DFT results

KSiH3 in P21/m | PET-OMAD-S (machine-learned potential) | arithmetic mean of the Voigt and Reuss shear moduli 9.44 GPa | VRH-averaged elastic modulus E 22.68 GPa | ν_VRH 0.202 | longitudinal sound speed in the polycrystalline material 4.036 km s⁻¹ | transverse elastic wave velocity in the polycrystal 2.466 km s⁻¹ | Debye temperature ΘD from the average sound velocity 328.5 K